In9Al2GaAs12 in Cm by PBE => average bond length from Al to its 4 closest atoms 2.554 angstrom, average bond length from Ga to its 4 closest atoms 2.571 angstrom
PtSeTe in Cm, no. 8 by r2SCAN => DOS near EF (about ±0.2 eV) 0.336 states/eV per atom
(11-20)-oriented ordered ZnS0.6Se0.4 surface in R3m, no. 160, 7.7 Å thin film by PBEsol => calculated minimum direct band gap 2.357 eV
TiMoN in Imma, no. 74 by r2SCAN => DOS near EF (about ±0.2 eV) 0.576 states/eV per atom
(010)-oriented SnSi2 surface in Imm2, no. 44, H-passivated thin film, t = 12.4 Å by WC (remark: doubtful: it includes the strain energy of another functional's geometry) => surface energy referenced to the bulk and molecular H2 0.234 J/m^2
(100)-oriented ordered Ta0.5Nb0.5N surface in Amm2, no. 38, 7.4 Å thin film by PBE => vacuum work function 4.2 eV
ordered Al0.5Ga0.5N in P3m1, no. 156, Ga_{Al} (q = 0) defect, calculated in a cell of 36 atoms by PBE => calculated widest gap in the density of states around EF 2.642 eV, calculated E_gap (HOMO-LUMO) 2.642 eV
BaFe2S4 in P63, Co substituting for Fe, 1 in 8 by LDA => total spin magnetic moment of the cell 1 μB, largest on-site spin moment 2.526 μB
Co2GeSi in P21, (001) surface, 13.5 Å film by PBE => calculated electronic band gap 0.0 eV
HfWO4 in Pc, no. 7, Cl_{O} defect (site 4 of 4), on 1 of 16 sublattice sites by r²SCAN+D3(BJ) => DOS near EF (about ±0.4 eV) 0.310 states/eV per atom
(11-20)-oriented Ti4Al2CN surface in P-3m1, no. 164, 7.6 Å thin film by LDA => DOS near EF (about ±0.2 eV) 0.738 states/eV per atom
(11-20)-oriented ordered AlP0.75As0.25 surface in R3m, no. 160, 7.9 Å thin film by HSE06+D3(BJ) => calculated minimum direct band gap 2.285 eV
Si2CN4 in Aea2, no. 41, N_{C} (q = 0) defect, 28 atoms per supercell, pure elements as reference by MACE-MPA-0 (machine-learned potential) => formation energy 2.1 eV
rhombohedral K2Sn2O3 in R-3m by SevenNet-0 (machine-learned potential) => formation energy from the elements -1.5 eV/atom
(010)-oriented InGaAlAs3 surface in Imm2, no. 44, 8.3 Å thin film by LDA => electron affinity 4.1 eV
Mg2ZnO3 in P21/m, no. 11, V_{O} (q = 0) defect (next to 5 Mg and 1 Zn), 24 atoms per supercell, pure elements as reference by PBEsol => formation energy 6.0 eV